DFT results

Formula	Symmetry	System	Functional	Remark	Work function [eV]
BaAuAgGe2	I-4m2	(100) surface, 6.9 Å film	r²SCAN+SOC	-	3.67
Sr2Pd4As3	I-4m2	(100) face, 6.4-Å-thick slab	HSE06	-	3.89
FeB-type zirconium monogermanide	-	(110) face, 3.4-Å-thick slab	HISS+SOC	-	3.77
Pd5Te	C2/m	(110) face, 9.2-Å-thick slab	MS-B86bl	-	4.69
ordered Ta0.25Nb0.75O2	Immm	(001) face, 7.0-Å-thick slab	HSE06	doubtful: the cell may not be fully relaxed	4.30
Mg4Sn3	Immm	(100) face, 8.1-Å-thick slab	HSE06	-	3.56
Pt4Cu3Sn	I4/mmm	(100) surface, 4.0 Å film	HSE06	doubtful	4.92
V4W5	C2/m	(010) face, 4.3-Å-thick slab	r2SCAN	-	4.73
tin sesquiselenide	R-3m	two-dimensional (2D) nanosheet, 1 ML	rVV10	-	5.30
CaRh2Ge2	P4/nmm	(100) face, 8.4-Å-thick slab	r2SCAN	-	4.03
tetragonal GeP	I4mm	(110) surface, 12.5 Å film	BEEF-vdW	-	4.69
Nb3Ag2	I4/mmm	(110) face, 7.1-Å-thick slab	HSE06	-	4.41
Ti2Co	I4/mcm	(100) face, 8.7-Å-thick slab	r2SCAN	-	2.75
rhombohedral polonium	-	(10-10) face, 9.6-Å-thick slab	N12-SX	doubtful	4.41
HfTa5W6	Immm	(001) face, 20.5-Å-thick slab	r2SCAN	-	4.91
Ca3Ag2	P4/mbm	(101) face, 11.4-Å-thick slab	r2SCAN	-	2.94
AuGa	P6_3/mmc	(11-20) face, 7.7-Å-thick slab	r2SCAN	-	4.37
Nb5Mo4Al	P4/mmm	(101) face, 9.5-Å-thick slab	MS-B86bl	-	3.59
Sc2Zr3N4	P-3m1	(10-10) face, 8.3-Å-thick slab	HISS	-	3.57
HfZr2MoC4	C2/m	(010) face, 6.4-Å-thick slab	HSE12	-	3.58
SrMgPd4Sn2	R-3m	(11-20) face, 9.0-Å-thick slab	r²SCAN+D3(BJ)-ATM	-	3.95
Ag2Cu3	P4/nmm	(001) face, 16.4-Å-thick slab	HSE06	doubtful	4.11
La2AgIn3	P3m1	(11-20) face, 7.3-Å-thick slab	LDA	-	3.88
TaFeTe2	P3m1	two-dimensional (2D) nanosheet, 2 layers thick	rVV10	-	4.46